{"compound": "Cr2Hf2C3", "space_group": "R3m, no. 160", "system": "biaxially strained by -1% in the (10-10) plane", "method": "r2SCAN meta-GGA", "unit-cell parameter a [Å]": 3.183, "lattice parameter c [Å]": 27.32, "crystal density [g/cm3]": 10.43, "⟨dNN⟩ [Å]": 2.084, "shortest center-to-vertex distance in the C coordination polyhedron [Å]": 1.888, "distance from carbon to the furthest atom in its first coordination sphere [Å]": 2.309}
{"compound": "Ni2S", "space_group": "Cmcm, no. 63", "method": "HSE06 hybrid DFT", "DOS within ~0.2 eV of EF [states/eV per atom]": 0.490}
{"compound": "TaMo15", "space_group": "Pm-3m, no. 221", "method": "HSE06 hybrid DFT", "remark": "doubtful", "elastic modulus C44 [GPa]": 117.6}
{"compound": "KCdCrBr6", "space_group": "P312, no. 149", "system": "biaxially strained by +0.5% in the (0001) plane", "method": "DFT (PBEsol)", "maximum atom-resolved spin moment [Bohr magnetons]": 2.878, "elastic strain energy [meV atom⁻¹]": 0.174, "average in-plane stress (σxx + σyy)/2 (tensile > 0) [GPa]": 0.185}
{"compound": "PdCo2Ge2", "space_group": "P4/mbm", "method": "GAM", "formation enthalpy [eV/atom]": -0.29}
{"compound": "Mo3SSe5", "space_group": "Cm", "method": "r2SCAN meta-GGA", "reciprocal of the direction-averaged inverse hole effective mass [m_0]": 0.869}
{"compound": "MgCdHgS3", "space_group": "C222_1, no. 20", "method": "rMS-RPBEl", "formation enthalpy [eV/atom]": -0.67}
{"compound": "C6H6N4O2", "space_group": "P-1, no. 2", "system": "biaxially strained by +1% in the (100) plane", "method": "r2SCAN+D3(BJ)", "elastic strain energy [meV atom⁻¹]": 0.251, "average in-plane stress (σxx + σyy)/2 (tensile > 0) [GPa]": 0.281}
{"compound": "ordered W0.25Mo0.75Se2", "space_group": "P-6m2, no. 187", "system": "(0001) biaxial strain, ε∥ = -3%, ε⊥ = 0", "method": "HSE06+D3", "me* [m_0]": 0.42}
{"compound": "CoIrGe2", "space_group": "P2_1, no. 4", "method": "MACE-MPA-0 (machine-learned potential)", "cell volume per atom [Å³/atom]": 13.9}
{"compound": "ZrNbGa", "space_group": "I4/mmm, no. 139", "system": "uniaxial strain ε = +2% along [110]", "method": "mBEEF", "DOS within ~0.2 eV of EF [states/eV per atom]": 0.845}
{"compound": "3R-NbS2", "system": "uniaxial strain ε = +1% along [11-20]", "method": "rev-vdW-DF2", "remark": "doubtful: the average over energy may be far from the value at the Fermi level itself, and can even change the other way", "DOS within ~0.2 eV of EF [states/eV per atom]": 0.944}
{"compound": "As2SSe2", "space_group": "C2/m, no. 12", "system": "under an applied pressure of 0.5 GPa", "method": "CAM-B3LYP", "computed band gap [eV]": 3.64, "experiment": "As2SSe2 (amorphous) at ambient pressure: optical gap 1.62 eV (298 K, photon energy where absorption coefficient is about 8 cm-1, optical transmission)"}
{"compound": "AuCuBi2O2Se2", "space_group": "P-4m2, no. 115", "method": "r2SCAN meta-GGA", "computed smallest direct gap [eV]": 0.647}
{"compound": "CaBi2HfO6", "space_group": "P-6m2, no. 187", "method": "HSE06 hybrid DFT", "computed smallest direct gap [eV]": 1.699}
{"compound": "TaFeAgO6", "space_group": "P312, no. 149", "method": "rMS-RPBEl", "total magnetic moment per atom [μB/atom]": 0.26}
{"compound": "Co4Ni4N", "space_group": "I4/mmm, no. 139", "method": "MS1", "DOS within ~0.2 eV of EF [states/eV per atom]": 0.614, "spin polarization P close to the Fermi level [%]": -51.45, "maximum atom-resolved spin moment [Bohr magnetons]": 1.695}
{"compound": "Cu4ZrSnSe6", "space_group": "Cm, no. 8", "system": "lattice parameters set to Cu4ZrSnS6 values", "method": "r2SCAN meta-GGA", "⟨dNN⟩ [Å]": 2.352, "mean Se-site bond distance (CN = 4) [Å]": 2.500}
{"compound": "CaYSe2", "space_group": "R-3m, no. 166", "system": "biaxially strained by +1.5% in the (0001) plane", "method": "DFT (PBEsol)", "reflectance at 589 nm [%]": 7.703, "index of refraction n for 589 nm light": 1.577, "imaginary part of the refractive index at 589 nm": 0.440, "index of refraction n for 193 nm light": 2.080, "imaginary part of the refractive index at 193 nm": 2.041}
{"compound": "ordered W0.5Mo0.5O3", "system": "ultrathin sheet, under an in-plane biaxial strain of +2%", "method": "r2SCAN meta-GGA", "computed smallest direct gap [eV]": 2.905}
{"compound": "TiW2TaC4", "space_group": "P2/m, no. 10", "method": "DFT (PBEsol)", "cell volume per atom [Å³/atom]": 10.3}
{"compound": "Nb4Co3Ni3Cu2", "space_group": "Pm, no. 6", "system": "biaxially strained by -0.8% in the (001) plane", "method": "HSE06 hybrid DFT", "computed band gap [eV]": 0.00}
{"compound": "LuPo", "space_group": "P6_3/mmc, no. 194", "method": "HSE06 hybrid DFT", "wavenumber of the lowest-lying optical phonon at the Brillouin zone centre (negative if imaginary) [cm^-1]": 71.09}
{"compound": "AlGaS2Se", "space_group": "Cmc2_1, no. 36", "system": "biaxially strained by +1.6% in the (010) plane", "method": "PBEsol+D3(BJ)", "reciprocal of the direction-averaged inverse hole effective mass [m_0]": 0.784}
{"compound": "ordered Al0.75Ga0.25O", "space_group": "C2, no. 5", "system": "biaxially strained by +2% in the (001) plane", "method": "r2SCAN meta-GGA", "remark": "doubtful", "reciprocal of the direction-averaged inverse hole effective mass [m_0]": 1.358}
{"compound": "ZrIrCo", "space_group": "Imma, no. 74", "method": "PET-OMat-S (machine-learned potential)", "remark": "without LO-TO splitting", "highest phonon wavenumber at q = 0 (without LO–TO splitting) [cm^-1]": 288}
{"compound": "Cu2MnTiS4", "space_group": "Fmm2", "method": "r2SCAN meta-GGA", "speed of sound (shear waves, polycrystal) [km/s]": 2.317, "elastic Debye temperature θD [K]": 290.6}
{"compound": "La2Ti2SiO9", "space_group": "C2/m, no. 12", "method": "evGW@r2SCAN", "computed smallest direct gap [eV]": 5.671}
{"compound": "Bi4SeS2", "space_group": "R-3m", "method": "optB86b-vdW", "computed band gap [eV]": 0.00}
{"compound": "C2Cl4N3P", "space_group": "Cmcm, no. 63", "system": "under an applied pressure of 1 GPa", "method": "TASK", "remark": "doubtful", "reciprocal of the direction-averaged inverse hole effective mass [m_0]": 2.035}
{"compound": "UPTe", "space_group": "I4/mmm, no. 139", "method": "r2SCAN meta-GGA", "DOS within ~0.2 eV of EF [states/eV per atom]": 0.872, "spin polarization P close to the Fermi level [%]": 69.97, "maximum atom-resolved spin moment [Bohr magnetons]": 2.085, "experiment": "ordered moment 1.4 μB (UGeTe type, for U)"}
{"compound": "SrFe2O6", "space_group": "P6_3/mcm, no. 193", "system": "lattice parameters set to SrRu2O6 values", "method": "r2SCANh", "maximum atom-resolved spin moment [Bohr magnetons]": 3.020}